DFT results

Crystal & System & Functional & Remark & Result \\
\hline
tetragonal (P42/nmc) Hf0.5Zr0.5O2 with Ho on 6.25% of the cation sites and compensating vacancies on 1.56% of the O sites & stress-free, one quasi-random Hf15Zr15Ho2O63 cell & r²SCAN & the same calculation in r2SCAN+rVV10 missed its lab check & mean static dielectric constant at fixed strain 59.8; smallest principal value of ε$_r$^S (static) 20.5; intermediate principal value of the clamped static dielectric tensor 67.5; largest eigenvalue of the static dielectric tensor at fixed strain 91.5 \\
polar Pca2₁ ZrO$_2$ containing Ca on 3.12% of cation sites together with compensating O-site vacancies on 1.56% of O sites & (111) growth plane, -3% biaxial strain, disorder represented by a single quasi-random Zr$_{31}$CaO$_{63}$ supercell & r²SCAN & not checked against measurements & mean static dielectric constant at fixed strain 26.0; film k value (static, out-of-plane, fixed strain) 28.3; one third of the trace of the optical dielectric tensor 4.97; static dielectric constant along the long a axis at fixed strain 20.5; ε$_b$ at fixed strain (static) 25.2; polar-axis (c) static dielectric constant, strain-clamped 32.2 \\
tetragonal (P42/nmc) Hf$_{0.5}$Zr$_{0.5}$O$_2$ co-doped with Al on 6.25% and Si on 3.12% of the cation sites, with compensating vacancies on 1.56% of the O sites & stress-free, Zr$_{15}$Hf$_{14}$Al$_2$SiO$_{63}$ SQS supercell, one configuration & GGA-PBEsol & the same calculation in r2SCAN+rVV10 missed its lab check; the tetragonal cell is distorted, and is tetragonal only on average & mean static dielectric constant at fixed strain 33.0; smallest principal value of ε$_r$^S (static) 20.4; intermediate principal value of the clamped static dielectric tensor 35.9; largest eigenvalue of the static dielectric tensor at fixed strain 42.7 \\
O-deficient Y-doped monoclinic Hf$_{0.5}$Zr$_{0.5}$O$_2$ (P21/c), 6.25% of cations replaced by Y, 1.56% of O sites vacant to balance the dopant and 1.56% more vacant and uncompensated & stress-free, Hf$_{15}$Zr$_{15}$Y$_2$O$_{62}$ SQS supercell, one configuration & GGA-PBEsol & not checked against measurements; only r2SCAN+rVV10 found the lowest electronic state & mean static dielectric constant at fixed strain 20.2; one third of the trace of the optical dielectric tensor 5.43; smallest principal value of ε$_r$^S (static) 18.4; intermediate principal value of the clamped static dielectric tensor 20.5; largest eigenvalue of the static dielectric tensor at fixed strain 21.7 \\
MgO:Be (rock salt, 4 Be_Mg in 16 f.u.) & one quasi-random cell, (001) film clamped to the lattice of TiN, space group P1, pseudocubic axes a ≤ b, single domain at 0 K and fixed strain & LDA & the same calculation in r2SCAN+rVV10 missed its lab check; r2SCAN+rVV10 misses the rise in permittivity seen in real (Be,Mg)O films & average static dielectric constant 9.97; out-of-plane static dielectric constant 9.25; ε$_s$ along a 10.1; static permittivity in the b direction 10.5; c-axis static dielectric constant 9.29 \\
monoclinic (P21/c) HfO2 with Ba on 3.12% of the cation sites and compensating vacancies on 1.56% of the O sites & stress-free, one quasi-random Hf31BaO63 cell & LDA & - & mean static dielectric constant at fixed strain 17.7; smallest principal value of ε$_r$^S (static) 14.6; intermediate principal value of the clamped static dielectric tensor 18.8; largest eigenvalue of the static dielectric tensor at fixed strain 19.8 \\
periodic (001) heterostructure of alternating B1-phase MgO and CaO layers & 2 and 2 cation planes in turn, stress-free, space group P4/nmm, pseudocubic axes a ≤ b, single domain at 0 K and fixed strain & r²SCAN+rVV10 with PBEsol's Born charges and ε∞ & not checked against measurements; r2SCAN+rVV10 misses the rise in permittivity seen in real (Be,Mg)O films & average static dielectric constant 34.4; out-of-plane static relative permittivity 10.8; ε$_s$ along a 46.2; static permittivity in the b direction 46.2; c-axis static dielectric constant 10.8 \\
anatase TiO$_2$ with 3 Ga_Ti + 1 Ga_i per 16 f.u. & lowest-energy configuration found, relaxed to zero stress, space group P1, parent anatase axes with a ≤ b, single domain at 0 K and constant strain & LDA & the same calculation in r2SCAN+rVV10 missed its lab check & average static dielectric constant 41.6; ε$_s$ along a 42.8; static permittivity in the b direction 57.3; c-axis static dielectric constant 24.7 \\
monoclinic (P21/c) HfO2 with Ca on 6.25% of the cation sites and compensating vacancies on 3.12% of the O sites & clamped to the polar phase's (001) plane at 0% biaxial strain, in its own lowest orientation, one quasi-random Hf30Ca2O62 cell & r²SCAN+rVV10 & not checked against measurements & mean static dielectric constant at fixed strain 16.8; clamped out-of-plane static dielectric constant with the long axis normal to the film and the 2-fold axis in-plane 14.7; one third of the trace of the optical dielectric tensor 4.48; smallest principal value of ε$_r$^S (static) 14.3; intermediate principal value of the clamped static dielectric tensor 17.8; largest eigenvalue of the static dielectric tensor at fixed strain 18.3 \\
polar orthorhombic (Pca21) Hf0.25Zr0.75O2 with uncompensated vacancies on 4.69% of the O sites & stress-free, one quasi-random Zr24Hf8O61 cell & LDA & not checked against measurements & mean static dielectric constant at fixed strain 23.7; one third of the trace of the optical dielectric tensor 6.27; static dielectric constant along the long a axis at fixed strain 21.4; ε$_b$ at fixed strain (static) 25.6; polar-axis (c) static dielectric constant, strain-clamped 24.1 \\
Sc-doped tetragonal (P42/nmc) HfO$_2$ with Sc on 12.5% of cation sites and compensating vacancies on 3.12% of O sites & on a (111) polar-phase template at +2% epitaxial strain, in its own energetically favored orientation, one Hf$_{28}$Sc$_4$O$_{62}$ quasirandom configuration & r²SCAN+rVV10 & this method missed its lab check; the tetragonal cell is distorted, and is tetragonal only on average & mean static dielectric constant at fixed strain 25.6; static relative permittivity perpendicular to the film plane, strain held fixed, 4-fold axis inclined about 55° to the normal 22.3; smallest principal value of ε$_r$^S (static) 19.3; intermediate principal value of the clamped static dielectric tensor 27.3; largest eigenvalue of the static dielectric tensor at fixed strain 30.3 \\
polar Pca2₁ HfO$_2$ containing Mg on 6.25% of cation sites together with compensating O-site vacancies on 3.12% of O sites & stress-free, Hf$_{30}$Mg$_2$O$_{62}$ SQS supercell, one configuration & r²SCAN+rVV10 & - & mean static dielectric constant at fixed strain 20.6; static dielectric constant along the long a axis at fixed strain 18.2; ε$_b$ at fixed strain (static) 21.4; polar-axis (c) static dielectric constant, strain-clamped 22.1 \\
Y/F co-substituted tetragonal Hf$_{0.5}$Zr$_{0.5}$O$_2$ of space group P42/nmc, with Y on 6.25% of cation sites and F on 3.12% of anion sites & stress-free, Hf$_{15}$Zr$_{15}$Y$_2$O$_{62}$F$_2$ SQS supercell, one configuration & r²SCAN+rVV10 & this method missed its lab check & mean static dielectric constant at fixed strain 47.7; smallest principal value of ε$_r$^S (static) 19.2; intermediate principal value of the clamped static dielectric tensor 61.1; largest eigenvalue of the static dielectric tensor at fixed strain 62.8 \\
(Y, Ta) co-doped monoclinic Hf$_{0.5}$Zr$_{0.5}$O$_2$ (P21/c) with 6.25% Y and 6.25% Ta on the cation sites & on a (001) polar-phase template at 0% epitaxial strain, in its own energetically favored orientation, one Hf$_{14}$Zr$_{14}$Y$_2$Ta$_2$O$_{64}$ quasirandom configuration & GGA-PBEsol & not checked against measurements & mean static dielectric constant at fixed strain 19.9; clamped out-of-plane static dielectric constant with the long axis normal to the film and the 2-fold axis in-plane 16.4; one third of the trace of the optical dielectric tensor 5.17; smallest principal value of ε$_r$^S (static) 16.1; intermediate principal value of the clamped static dielectric tensor 21.3; largest eigenvalue of the static dielectric tensor at fixed strain 22.2 \\
polar orthorhombic (Pca21) HfO2 with Si on 6.25% of the cation sites & stress-free, one quasi-random Hf30Si2O64 cell & LDA & - & mean static dielectric constant at fixed strain 23.8; static dielectric constant along the long a axis at fixed strain 19.0; ε$_b$ at fixed strain (static) 26.9; polar-axis (c) static dielectric constant, strain-clamped 25.4 \\
(Al, W) co-doped monoclinic ZrO$_2$ (P21/c) with 6.25% Al and 3.12% W on the cation sites & stress-free, Zr$_{29}$Al$_2$WO$_{64}$ SQS supercell, one configuration & LDA & - & mean static dielectric constant at fixed strain 19.8; smallest principal value of ε$_r$^S (static) 16.3; intermediate principal value of the clamped static dielectric tensor 20.6; largest eigenvalue of the static dielectric tensor at fixed strain 22.5 \\